Calculated properties

La8W2Te4SeS in C2/m; DFT-PBEsol; bulk modulus: 58 GPa
Ag2Ge3HgYb3 in No. 44; SevenNet-l3i5 (machine-learned potential); bulk modulus: 57 GPa
Al4NiRhRu2 in No. 99; DFT-r2SCAN; bulk modulus: 205 GPa
MnSb2Y in No. 129; PET-OMat-S (machine-learned potential); bulk modulus: 48 GPa